We ran r2SCAN on PdNiIn₄ (P4/mmm) and found that its volume is 20.7 Å³/atom.